Crystal, System, Theory, Remark, Energy relative to the wurtzite phase [meV per formula unit]
"Ca-Ti codoped zincblende AlN with 16.7% and 16.7% of the cations replaced, respectively", "stress-free, Al32Ca8Ti8N48 SQS supercell, one configuration", r2SCAN meta-GGA, not checked against measurements, 77.5
layered hexagonal (held flat) GaN with Er on 33.3% of the cation sites, "stress-free, one quasi-random Ga32Er16N48 cell", GGA-PBEsol, not checked against measurements, 227.2
"Al0.75Sc0.25N with 12.5% cation-site Ti doping compensated by 4.17% cation-site vacancies in the layered-hexagonal (h-BN-type) phase, layers held planar", "stress-free, Al28Sc12Ti6N48 SQS supercell, one configuration", GGA-PBEsol, not checked against measurements, 3.7
Lu-doped zinc-blende AlN (25% of cations replaced), "stress-free, Al36Lu12N48 SQS supercell, one configuration", HSE06 on r2SCAN+rVV10 geometries, not checked against measurements, 112.8
rs-AlN with 12.5 cation% Ca and 12.5 cation% Ge, "stress-free, Al36Ca6Ge6N48 SQS supercell, one configuration", HSE06 on r2SCAN+rVV10 geometries, the same calculation in r2SCAN+rVV10 missed its lab check, 415.1
rs-AlN with 25 cation% Zn and 12.5 cation% V, "stress-free, Al30Zn12V6N48 SQS supercell, one configuration", GGA-PBEsol, the same calculation in r2SCAN+rVV10 missed its lab check, 265.1
rs-Al0.67Sc0.33N with 25 cation% Ga, "stress-free, Al20Sc16Ga12N48 SQS supercell, one configuration", DFT-LDA, the same calculation in r2SCAN+rVV10 missed its lab check, 133.2
rs-Al0.75Sc0.25N with 8.33 cation% Zn and 8.33 cation% Si, "stress-free, Al28Sc12Si4Zn4N48 SQS supercell, one configuration", HSE06 on r2SCAN+rVV10 geometries, the same calculation in r2SCAN+rVV10 missed its lab check, 259.5
B-doped zinc-blende Al0.75Sc0.25N (12.5% of cations replaced), "stress-free, Al30Sc12B6N48 SQS supercell, one configuration", GGA-PBEsol, not checked against measurements, 76.7
rock salt Al0.83Sc0.17N with In on 16.7% of the cation sites, "stress-free, one quasi-random Al32Sc8In8N48 cell", r2SCAN meta-GGA, the same calculation in r2SCAN+rVV10 missed its lab check, 354.8
rock salt Al0.75Sc0.25N with Hf on 6.25% of the cation sites and compensating vacancies on 2.08% of the cation sites, "stress-free, one quasi-random Al32Sc12Hf3N48 cell", r2SCAN meta-GGA, the same calculation in r2SCAN+rVV10 missed its lab check, 154.7
"Al0.75Sc0.25N with 2.08% cation-site Lu doping in the layered-hexagonal (h-BN-type) phase, layers held planar", "stress-free, Al35Sc12LuN48 SQS supercell, one configuration", r2SCAN+rVV10, not checked against measurements, 113.0
rs-AlN with 25 cation% Zn and 8.33 cation% W, "stress-free, Al32Zn12W4N48 SQS supercell, one configuration", GGA-PBEsol, the same calculation in r2SCAN+rVV10 missed its lab check, 227.7
"Al0.67Sc0.33N with 6.25% cation-site Ge doping compensated by 2.08% cation-site vacancies in the layered-hexagonal (h-BN-type) phase, layers held planar", "stress-free, Al28Sc16Ge3N48 SQS supercell, one configuration", GGA-PBEsol, not checked against measurements, 65.1
zinc blende Al0.75Sc0.25N with La on 16.7% of the cation sites, "stress-free, one quasi-random Al28Sc12La8N48 cell", HSE06 on r2SCAN+rVV10 geometries, not checked against measurements, 88.7
"layered hexagonal (held flat) AlN with In on 25% of the cation sites, with the dopants filling whole columns along c", "stress-free, Al36In12N48 cell", r2SCAN meta-GGA, not checked against measurements, 368.4
rs-Al0.67Sc0.33N with 2.08 cation% Mg and 2.08 cation% Hf, "stress-free, Al30Sc16HfMgN48 SQS supercell, one configuration", DFT-LDA, the same calculation in r2SCAN+rVV10 missed its lab check, -4.8
zinc blende Al0.75Sc0.25N with Ca on 2.08% of the cation sites and Hf on 2.08% of the cation sites, "stress-free, one quasi-random Al34Sc12HfCaN48 cell", GGA-PBEsol, not checked against measurements, 107.9
halite-structured Al0.75Sc0.25N with a cation-site Be occupancy of 6.25% and compensating nitrogen vacancies making up 2.08% of the N sublattice, "stress-free, Al33Sc12Be3N47 SQS supercell, one configuration", r2SCAN+rVV10, this method missed its lab check, 158.0
rs-GaN with 16.7 cation% Zn and 8.33 cation% Nb, "stress-free, Ga36Zn8Nb4N48 SQS supercell, one configuration", DFT-LDA, the same calculation in r2SCAN+rVV10 missed its lab check, 670.3
"Zn-Ti codoped zincblende AlN with 25% and 25% of the cations replaced, respectively", "stress-free, Al24Zn12Ti12N48 SQS supercell, one configuration", GGA-PBEsol, not checked against measurements, 34.5
"Ga0.75Sc0.25N with 4.17% cation-site B doping in the layered-hexagonal (h-BN-type) phase, layers held planar", "stress-free, Ga34Sc12B2N48 SQS supercell, one configuration", DFT-LDA, not checked against measurements, 245.0
zinc blende AlN with Ca on 4.17% of the cation sites and Ta on 2.08% of the cation sites, "stress-free, one quasi-random Al45Ca2TaN48 cell", r2SCAN+rVV10, not checked against measurements, 68.2
"(Ca, Ta) co-doped layered hexagonal AlN with 8.33% Ca and 4.17% Ta on the cation sites, layers held flat", "stress-free, Al42Ca4Ta2N48 SQS supercell, one configuration", HSE06 on r2SCAN+rVV10 geometries, not checked against measurements, 184.8
Ga-doped zinc-blende Al0.75Sc0.25N (25% of cations replaced), "stress-free, Al24Sc12Ga12N48 SQS supercell, one configuration", GGA-PBEsol, not checked against measurements, 77.0
rs-AlN with 12.5 cation% Ca and 12.5 cation% Si, "stress-free, Al36Ca6Si6N48 SQS supercell, one configuration", r2SCAN+rVV10, this method missed its lab check, 413.2
"AlN with 16.7% cation-site Er doping in the layered-hexagonal (h-BN-type) phase, layers held planar", "stress-free, Al40Er8N48 SQS supercell, one configuration", r2SCAN meta-GGA, not checked against measurements, 240.1
zinc blende Al0.83Sc0.17N with Gd on 8.33% of the cation sites, "stress-free, one quasi-random Al36Sc8Gd4N48 cell", r2SCAN meta-GGA, not checked against measurements, 83.4
Sc-doped zinc-blende AlN (45.8% of cations replaced), "stress-free, Al26Sc22N48 SQS supercell, one configuration", r2SCAN meta-GGA, not checked against measurements, 125.9
rs-Al0.75Sc0.25N with 2.08 cation% Zn and 2.08 cation% Si, "stress-free, Al34Sc12SiZnN48 SQS supercell, one configuration", r2SCAN+rVV10, this method missed its lab check, 178.8
layered hexagonal polymorph of Al0.75Sc0.25N (kept unbuckled) containing 2.08% magnesium in its cation sublattice and 2.08% oxygen in its anion sublattice, "stress-free, Al35Sc12MgN47O SQS supercell, one configuration", HSE06 on r2SCAN+rVV10 geometries, not checked against measurements, 110.7
zincblende GaN with 8.33% of the cations replaced by Mg and 8.33% of the anions by O, "stress-free, Ga44Mg4N44O4 SQS supercell, one configuration", GGA-PBEsol, not checked against measurements, 6.3